Calculated properties

We ran r²SCAN on AlN [F-43m] (in shear on (111) along [-1-12], other stresses relaxed) (remark: past the first instability in r2SCAN) and found that its bond distance r_Al–N (bond with the largest elongation, shear strain 42%) is 2.052 angstrom.